DFT results

CuMg$_{2}$Ni (space group Fm$\bar{3}$m, cubic) was studied in GGA-PBEsol, where its phonon-limited resistivity at 300 K equals 5.3 μΩ cm.
Within r²SCAN, Ca2Au (space group I4/mmm) is found to have a phonon-limited resistivity at 300 K of 13.0 μΩ cm.
Within GGA-PBEsol, TeTi$_{3}$ (space group Pm$\bar{3}$n, cubic) (remark: doubtful) is found to have a phonon-limited resistivity at 300 K of 88.0 μΩ cm.
YZrP2 (space group R-3m) was studied in r²SCAN, where its phonon-limited resistivity at 300 K equals 21.8 μΩ cm.
Within r²SCAN, MoTaW$_{4}$ (space group Cmm2, orthorhombic) is found to have a phonon-limited resistivity at 300 K of 6.1 μΩ cm.
Cu$_{2}$ScY (space group P4/mmm, tetragonal) was studied in r²SCAN, where its phonon-limited resistivity at 300 K equals 23.6 μΩ cm.
Within GGA-PBEsol, AgAl$_{3}$CuPt (space group Pmm2, orthorhombic) is found to have a phonon-limited resistivity at 300 K of 9.6 μΩ cm.
Within GGA-PBEsol, ordered Hf$_{0.2}$Zr$_{0.8}$ (space group I4/m, tetragonal) is found to have a phonon-limited resistivity at 300 K of 38.9 μΩ cm.